DFT results

tetragonal ZrGe5N8 (No. 82), neutral vacancy on the Ge sublattice (VGe) (site 2 of 2), 28-atom cell, from the pure elements
functional: TM
remark: doubtful: it includes the strain energy of another functional's geometry
formation energy E_f: 5.86 eV

monoclinic NbTaAsP (No. 7), neutral antisite Nb on the Ta sublattice (NbTa) (site 2 of 2), 32-atom cell, from the pure elements
functional: hybrid DFT (HSE06)
remark: doubtful: it includes the strain energy of another functional's geometry
formation energy E_f: -0.23 eV

Ge4Si (C2/m), neutral Si-on-Ge antisite (site 3 of 4), 30-atom cell, Si-rich
functional: DFT (PBEsol)
formation energy E_f: 0.06 eV

In4Ga2AlP7 (Cm), neutral Al-on-P antisite (site 3 of 7), 42-atom cell, from the pure elements
functional: r2SCAN+rVV10
formation energy E_f: 3.14 eV

In7Te (Fm-3m), neutral In-on-Te antisite, 32-atom cell, Te-rich
functional: PET-MAD-S 1.6 (machine-learned potential)
formation energy E_f: 0.75 eV

Pb7S5SeTe (Imm2), neutral Te-on-Pb antisite (site 7 of 7), 28-atom cell, from the pure elements
functional: SCAN+rVV10
remark: doubtful: it includes the strain energy of another functional's geometry
formation energy E_f: 2.07 eV

monoclinic Sn3Ge5Se2Te6 (No. 8), neutral vacancy on the Se sublattice (VSe) (next to 3 Ge and 3 Sn), 48-atom cell, from the pure elements
functional: DFT (r2SCAN)
formation energy E_f: 2.28 eV

RbNa2Cu3P2 (R-3m), neutral Na vacancy, 32-atom cell, from the pure elements
functional: SevenNet-l3i5 (machine-learned potential)
formation energy E_f: 0.94 eV